DFT results

1. Y diffusion along the Σ5 (210)[001] symmetric tilt grain boundary in fcc Rh: RPBE (remark: the same calculation in r2SCAN missed its lab check) migration barrier of the pair of substitutional Y and a vacancy on Rh sites (along [001]) 2.50 eV, migration barrier of the Y interstitial or interstitialcy (along [1-20]) 2.36 eV